Simulation summary

rev-vdW-DF2 gives CH3CCCCH3 adsorbed on Co/Si-terminated CoSi2(110) an adsorbate net charge from Bader charge analysis of -1.77 e, a Δφ on adsorption at 1.21 nm² per adsorbate of -0.59 eV and a highest harmonic vibrational frequency of the adsorbate of 3007 cm^-1.

r2SCAN+rVV10 gives MoO2Cl2 adsorption on TiN(111) carrying a complete O overlayer in the positions of the next N plane (1.08 intact molecules per nm²) (remark: an idealized termination; a bond of the surface opens) a Q_Bader(adsorbate), net of -0.55 e, an adsorbate-induced work function change of 0.04 eV and a magnitude of the net Hirshfeld spin moment on the adsorbate of 0.93 μ_B.

r2SCAN+rVV10 gives HCl adsorbed on chlorinated monoclinic HfO2(-111), with 2.3 terminal Cl and 6.9 bridging Cl per nm² (coverage 0.76 per nm², intact) a Q_Bader(adsorbate), net of -0.02 e and a vacuum level shift upon adsorption of 0.20 eV.

rev-vdW-DF2 gives CF3C(O)2CHC(CF3)O adsorbed on the Ru (0001) facet an adsorbate net charge from Bader charge analysis of -1.67 e, a Δφ on adsorption at 1.59 nm² per adsorbate of 0.40 eV and a highest harmonic vibrational frequency of the adsorbate of 3050 cm^-1.

r2SCAN+rVV10 gives TaCl5 adsorbed on bare bixbyite-structured Y2O3(111) (0.52 intact molecules per nm²) a Q_Bader(adsorbate), net of -0.43 e and a vacuum level shift upon adsorption of 0.66 eV.

r2SCAN+rVV10 predicts that N2O adsorbed at the a-Si3N4 surface with 4.3 nm⁻² NH2 and 4.3 nm⁻² NH (0.86 intact molecules per nm²) (remark: one small patch, and a learned potential made the glass; the surface is metastable, as it has a lower form) has a Q_Bader(adsorbate), net of -0.03 e and a vacuum level shift upon adsorption of 0.09 eV.

rev-vdW-DF2 gives Mo(C6H6)(CO) adsorbed on Mo(110) precovered with 8.0 O per nm² (1.12 nm² cell) (remark: the layer rearranges into a higher form than its reference, and a lower one may exist) an adsorbate net charge from Bader charge analysis of -0.65 e, a change in work function due to adsorption of -0.92 eV and a highest harmonic vibrational frequency of the adsorbate of 3120 cm^-1.

rev-vdW-DF2 predicts that SiBrN(CH3)2 adspecies on the Si termination of tetragonal WSi2(112) has an adsorbate net charge from Bader charge analysis of -0.35 e, a Δφ on adsorption at 1.24 nm² per adsorbate of -0.65 eV and a highest harmonic vibrational frequency of the adsorbate of 3028 cm^-1.

r2SCAN+rVV10 predicts that bis(N,N'-diisopropylacetamidinato)nickel adsorbed on hydroxylated α-Al2O3(0001), with 15.3 bridging OH per nm² (coverage 0.73 per nm², intact) has a Q_Bader(adsorbate), net of 0.03 e, a vacuum level shift upon adsorption of -0.18 eV and a magnitude of the net Hirshfeld spin moment on the adsorbate of 1.98 μ_B.

r2SCAN+rVV10 gives HF adsorbed on Ge(110), with one H on each top Ge atom (coverage 0.74 per nm², intact) a Q_Bader(adsorbate), net of -0.04 e and a vacuum level shift upon adsorption of 0.33 eV.

r2SCAN+rVV10 gives Ta(NtBu)(NEt2)3 adsorbed on Si(100)-(2×1), with one OH and one H on each dimer, and every OH on the same side of the row (coverage 0.42 per nm², intact) (remark: at best metastable, as a reacted form is lower in r2SCAN+rVV10) a Q_Bader(adsorbate), net of 0.05 e and a vacuum level shift upon adsorption of -0.32 eV.

rev-vdW-DF2 predicts that atomic Ni adsorbed on Ni/Si-terminated NiSi(111) precovered with 13.0 Si per nm² (lateral cell area: 1.16 nm²) has an adsorbate net charge from Bader charge analysis of -0.39 e, a change in work function due to adsorption of 0.12 eV and a highest harmonic vibrational frequency of the adsorbate of 219 cm^-1.

rev-vdW-DF2 gives CH2CN adsorbate on IrSi(011) with Si termination, indexed with axes b < a < c an adsorbate net charge from Bader charge analysis of -0.75 e, a Δφ on adsorption at 1.57 nm² per adsorbate of -0.37 eV and a highest harmonic vibrational frequency of the adsorbate of 3038 cm^-1.

r2SCAN+rVV10 gives SiH2Cl2 on hydroxyl-covered wurtzite ZnO (10-10) with μ1-OH, bridging OH and H2O densities of 3.0, 3.0 and 3.0 nm⁻², respectively (0.75 intact molecules per nm²) (remark: at best metastable, as a reacted form is lower in r2SCAN+rVV10) a Q_Bader(adsorbate), net of 0.04 e and a vacuum level shift upon adsorption of 0.53 eV.

rev-vdW-DF2 predicts that Rh(cyclo[CCH2CH2CHCHCH2CH2CH])* on Rh(211) has an adsorbate net charge from Bader charge analysis of 0.10 e, a Δφ on adsorption at 1.07 nm² per adsorbate of -0.93 eV and a highest harmonic vibrational frequency of the adsorbate of 3032 cm^-1.

r2SCAN+rVV10 gives C2H4 on substrate-free graphene (0.77 intact molecules per nm²) a Q_Bader(adsorbate), net of 0.01 e and an adsorbate-induced work function change of 0.02 eV.

r2SCAN+rVV10 gives 2,4-dimethyl-1,3-pentadiene adsorbed on α-cristobalite SiO2(101) with 4.9 single silanols per nm² (0.61 intact molecules per nm²) a Q_Bader(adsorbate), net of 0.07 e and a vacuum level shift upon adsorption of -0.20 eV.

rev-vdW-DF2 predicts that Ta(NH2)F adsorbed on N-terminated ε-TaN(10-11) has an adsorbate net charge from Bader charge analysis of 0.53 e, a Δφ on adsorption at 1.12 nm² per adsorbate of 0.03 eV and a highest harmonic vibrational frequency of the adsorbate of 3417 cm^-1.

rev-vdW-DF2 gives RuH2(PF3)3 adsorbed on Al-terminated RuAl(100) an adsorbate net charge from Bader charge analysis of -1.60 e, a Δφ on adsorption at 1.61 nm² per adsorbate of 0.85 eV and a highest harmonic vibrational frequency of the adsorbate of 1471 cm^-1.

rev-vdW-DF2 predicts that HCO adsorbed on the Si-precovered (13.7 nm⁻²), Co/Si-terminated (100) surface of CoSi (lateral cell area: 1.17 nm²) (remark: the surface itself rearranges) has an adsorbate net charge from Bader charge analysis of -1.90 e, a change in work function due to adsorption of 0.01 eV and a highest harmonic vibrational frequency of the adsorbate of 2952 cm^-1.

rev-vdW-DF2 predicts that CFO adsorbed on Ir(111) has an adsorbate net charge from Bader charge analysis of -0.36 e, a Δφ on adsorption at 1.03 nm² per adsorbate of 0.10 eV and a highest harmonic vibrational frequency of the adsorbate of 1401 cm^-1.

r2SCAN+rVV10 gives GaCl3 on clean amorphous InGaZnO4 (0.86 intact molecules per nm²) (remark: partly dissociated, with a bond stretched by over 18%; one small patch, and a learned potential made the glass) a Q_Bader(adsorbate), net of 0.01 e and a vacuum level shift upon adsorption of 0.44 eV.

rev-vdW-DF2 predicts that CH3C(N)NC(CH)O adsorbed on the Cu (111) facet has an adsorbate net charge from Bader charge analysis of -1.42 e, a Δφ on adsorption at 0.9 nm² per adsorbate of 0.32 eV and a highest harmonic vibrational frequency of the adsorbate of 3058 cm^-1.

rev-vdW-DF2 predicts that Mo((CH3)3CN)2(CH3NCH2)(N(CH3)2) adsorbed on Si-terminated tetragonal MoSi2(112) has an adsorbate net charge from Bader charge analysis of -1.19 e, a Δφ on adsorption at 1.65 nm² per adsorbate of -1.28 eV and a highest harmonic vibrational frequency of the adsorbate of 3057 cm^-1.

rev-vdW-DF2 gives WO2(C2H4)Cl adsorbed on the W (110) facet (remark: some starts fell apart, so it may be short-lived) an adsorbate net charge from Bader charge analysis of -2.31 e, a Δφ on adsorption at 1.14 nm² per adsorbate of -0.17 eV and a highest harmonic vibrational frequency of the adsorbate of 3010 cm^-1.

rev-vdW-DF2 predicts that CH3C(CH)NC(CH3)N adsorbed on NiAl(110) exposing both Al and Ni atoms has an adsorbate net charge from Bader charge analysis of -2.03 e, a Δφ on adsorption at 0.94 nm² per adsorbate of -1.03 eV and a highest harmonic vibrational frequency of the adsorbate of 3046 cm^-1.

r2SCAN+rVV10 predicts that SiCl4 adsorbed on bare bixbyite-structured In2O3(111) (0.56 intact molecules per nm²) (remark: at best metastable, as a reacted form is lower in r2SCAN+rVV10) has a Q_Bader(adsorbate), net of 0.02 e and a vacuum level shift upon adsorption of -0.36 eV.

r2SCAN+rVV10 gives HCl adsorbed on GaAs(100)-(2×2), ending in As-S pairs (0.78 intact molecules per nm²) a Q_Bader(adsorbate), net of -0.05 e and a vacuum level shift upon adsorption of 0.08 eV.